First-principles data

compound & symmetry & case & method & remark & log₁₀ solubility of N (N/host atomic ratio) at 100 °C & log₁₀ solubility of N (N/host atomic ratio) at 400 °C & log₁₀ solubility of N (N/host atomic ratio) at 800 °C \\
\hline
hexagonal MoP (molybdenum monophosphide) & No. 187 & N_i defect, under 1 bar each of NH3 and H2, if no compound forms & r2SCAN+rVV10 on rescaled r2SCAN geometries & not checked against measurements & -41.4 & -22.5 & -13.6 \\
hexagonal HfB2 (hafnium diboride) & No. 191 & N_i defect, under 1 bar each of NH3 and H2, if no compound forms & PBEsol on rescaled r2SCAN geometries & not checked against measurements & -58.5 & -31.8 & -19.2 \\